Calculations on Si replacing Pt (Si_Pt) in B20 PtAl (space group P2₁3) (with 3.12% silicon) with MS0 yield a density of states within about 0.4 eV of the Fermi level of 0.159 states/eV per atom.
Calculations on a neutral Fe vacancy defect (Vac_Fe) (site 2 of 3) in cubic Fe₁₄CoPt (space group Pm3̄m) (cell size N_atoms = 32) with DFT-r2SCAN yield a density of states within about 0.4 eV of the Fermi level of 0.560 states/eV per atom, a spin polarisation near the Fermi level of -53.68 %, a net spin moment of the cell of 78.29 μB and a largest spin moment on one atom of 2.994 μB.
Calculations on a neutral Sb vacancy defect (Vac_Sb) in tetragonal SrPdSb (space group I4₁md) (cell size N_atoms = 30) with HSE03 yield a density of states within about 0.4 eV of the Fermi level of 0.391 states/eV per atom.
Calculations on orthorhombic Pd₆SeS (space group Amm2) with DFT-PBEsol yield a density of states within about 0.4 eV of the Fermi level of 0.566 states/eV per atom.
Calculations on a neutral C vacancy defect (Va_C) in trigonal Nb₂V₂CN₃ (space group P3m1) (cell size N_atoms = 32) with DFT-PBEsol yield a density of states within about 0.4 eV of the Fermi level of 0.451 states/eV per atom.
Calculations on a neutral La vacancy in LaRuSn (space group C2/m) (36-atom cell) with DFT-r2SCAN yield a density of states within about 0.4 eV of the Fermi level of 0.588 states/eV per atom.
Calculations on trigonal Ta₄Al₂CN (space group P3̄m1) with DFT-PBEsol yield a density of states within about 0.4 eV of the Fermi level of 0.310 states/eV per atom.
With DFT-PBEsol, we obtain for a neutral Ru vacancy defect (Vac_Ru) in orthorhombic La₂RuFeSi₄ (space group Amm2) (cell size N_atoms = 32) a density of states within about 0.4 eV of the Fermi level of 0.587 states/eV per atom.
With DFT-PBEsol, we obtain for a neutral Pt vacancy (site 2 of 4) in Ca2Pt7CuP3 (space group I-4m2) (26-atom cell) a density of states within about 0.4 eV of the Fermi level of 0.458 states/eV per atom.
With DFT-HSE06, we obtain for monoclinic La₃Cu₂Al₃ (space group P2₁/m) a density of states within about 0.4 eV of the Fermi level of 0.587 states/eV per atom.
With DFT-HSE06, we obtain for monoclinic Mn₂Pd₃AgAu₅ (space group Cm) a density of states within about 0.4 eV of the Fermi level of 0.269 states/eV per atom, a spin polarisation near the Fermi level of -14.41 % and a largest spin moment on one atom of 4.500 μB.
With DFT-PBEsol, we obtain for Nb replacing Zr (Nb_Zr) in hexagonal ZrVB₄ (space group P6/mmm) (1 of 4 replaced) a density of states within about 0.4 eV of the Fermi level of 0.359 states/eV per atom.
Calculations on hexagonal Sc₃InN₂ (space group P6₃/mmc) with AM05 yield a density of states within about 0.4 eV of the Fermi level of 0.355 states/eV per atom.
Calculations on hexagonal Mg₂RhSi (space group P6₃/mmc) with DFT-r2SCAN (remark: doubtful) yield a density of states within about 0.4 eV of the Fermi level of 0.202 states/eV per atom.
Calculations on orthorhombic VCl₂I (space group Amm2) with DFT (LDA) yield a density of states within about 0.4 eV of the Fermi level of 0.647 states/eV per atom, a spin polarisation near the Fermi level of 85.54 % and a largest spin moment on one atom of 2.188 μB.
With DFT-PBEsol, we obtain for In replacing Si (In_Si) in hexagonal Nb₄AlSiC₂ (space group P6̄m2) (1 of 4 replaced) a density of states within about 0.4 eV of the Fermi level of 0.402 states/eV per atom.
With MS0, we obtain for TiTaSn4 (space group I4/mcm) a density of states within about 0.4 eV of the Fermi level of 0.575 states/eV per atom.
Calculations on a neutral Si vacancy defect (Vac_Si) (site 4 of 4) in monoclinic Nb₄IrPd₃Si₄ (space group Pm) (cell size N_atoms = 24) with DFT-HSE06 yield a density of states within about 0.4 eV of the Fermi level of 0.375 states/eV per atom.
With DFT (LDA), we obtain for Br replacing Se (Br_Se) (site 5 of 5) in trigonal ZrPt₃Se₅Te₃ (space group P3m1) (1 of 15 replaced) a density of states within about 0.4 eV of the Fermi level of 0.383 states/eV per atom.
Calculations on Bi replacing Sb (Bi_Sb) in A15 V₃Sb (1 of 8 replaced) with r2SCAN+D3(BJ)+SOC yield a density of states within about 0.4 eV of the Fermi level of 0.660 states/eV per atom.
Calculations on Au replacing Ag (Au_Ag) (4-fold site) in tetragonal BaAg₂BiP (space group P4/nmm) (1 of 16 replaced) with r2SCAN+SOC yield a density of states within about 0.4 eV of the Fermi level of 0.247 states/eV per atom.
Calculations on In replacing Pd (In_Pd) in δ-Pd₂Al₃ (space group P3̄m1) (1 of 18 replaced) with DFT (LDA) yield a density of states within about 0.4 eV of the Fermi level of 0.225 states/eV per atom.
With DFT-PBEsol, we obtain for Zr replacing W (Zr_W) (site 1 of 3) in tetragonal TaNbW₄Mo₂ (space group P4̄m2) (with 6.25% zirconium) a density of states within about 0.4 eV of the Fermi level of 0.498 states/eV per atom.
With r2SCAN+rVV10, we obtain for Mn replacing Ti (Mn_Ti) in hexagonal Ti₂PtCuAl₂ (space group P6̄m2) (1 of 16 replaced) (remark: doubtful: the cells may be in different spin or electronic states, so their differences needn't come from the stated change) a density of states within about 0.4 eV of the Fermi level of 0.587 states/eV per atom, a spin polarisation near the Fermi level of -4.70 % and a net spin moment of the cell of 3.545 μB.
With BEEF-vdW, we obtain for Zn replacing Pd (Zn_Pd) (site 2 of 5) in tetragonal Pd₁₂AuBi₃ (space group P4/mmm) (1 of 24 replaced) a density of states within about 0.4 eV of the Fermi level of 0.600 states/eV per atom.
Calculations on Pd replacing Pt (Pd_Pt) (site 3 of 4) in tetragonal Fe₂Pt₉Au (space group P4/mmm) (1 of 36 replaced) with DFT-PBEsol yield a density of states within about 0.4 eV of the Fermi level of 0.948 states/eV per atom, a spin polarisation near the Fermi level of -22.98 %, a net spin moment of the cell of 34.99 μB and a largest spin moment on one atom of 3.266 μB.
With EV93, we obtain for a neutral Al vacancy defect (Vac_Al) (site 8 of 9) in trigonal Pt₅NiAl₉ (space group P3m1) (cell size N_atoms = 45) a density of states within about 0.4 eV of the Fermi level of 0.262 states/eV per atom.
With LAK, we obtain for Bi replacing Po (Bi_Po) in cubic YPo (space group Fm3̄m) (with 25% bismuth) a density of states within about 0.4 eV of the Fermi level of 0.600 states/eV per atom.
With DFT-PBEsol, we obtain for Cu6AsPS4Se4 (space group Amm2) a density of states within about 0.4 eV of the Fermi level of 0.241 states/eV per atom and an energy of mixing from Cu3AsS2Se2 and Cu3PS2Se2 in the Fmm2 structure of 5.072 meV/atom.
With DFT-r2SCAN, we obtain for a neutral Pd vacancy defect (Vac_Pd) in tetragonal La₅Pd₂Au (space group I4/mcm) (cell size N_atoms = 32) a density of states within about 0.4 eV of the Fermi level of 1.106 states/eV per atom.
With DFT (LDA), we obtain for a neutral Hf-on-Zr antisite defect (Hf_Zr) in monoclinic HfZrTiN₃ (space group P2/m) (cell size N_atoms = 24) a density of states within about 0.4 eV of the Fermi level of 0.345 states/eV per atom.
With r2SCAN-L, we obtain for a neutral Ga vacancy defect (Vac_Ga) (12-fold site) in tetragonal ZrFeGa₅ (space group P4/mmm) (cell size N_atoms = 28) a density of states within about 0.4 eV of the Fermi level of 0.435 states/eV per atom.